Computed values

Calculations on an O atom (bonded to 2 In and 2 Zn; 3.04 Å from the defect) at an O vacancy with one H 2.4 Å away (charge -1; as H on metal; the missing O was bonded to 2 In and 2 Zn; the metals nearest to the vacant site are In at 1.8 Å, Zn at 2.2 Å, In at 2.4 Å, Zn at 2.4 Å and Zn at 3.5 Å) in amorphous indium-zinc oxide (1:2 In:Zn) with LAK on r2SCAN geometries (remark: such values missed their lab check; a learned potential made the glass; it may ionize in a larger cell; metals trap two of the electrons, and in HSE06 such forms are almost never as stable as charge +1) yield a C_Q (e²qQ/h) of ¹⁷O of 1.87 MHz.
Calculations on aqueous-phase [Sc(C6H6O7)(H2O)4]+ (distorted pentagonal bipyramidal, singlet, ligand bound by 1 alcohol OH and 2 carboxyl O, protonated at carboxyl O and coordinated alcohol O; ligand, in any protonation state: citrate) with B3LYP-D4/C-PCM with no outer waters yield a highest ν_harm of 3828 cm⁻¹.